Calculated properties

Task: estimate the HSE06 result for orthorhombic strontium orthosilicate (space group No. 70).
Answer: calculated smallest direct gap 5.93 eV and calculated electronic band gap Eg with SOC included 5.67 eV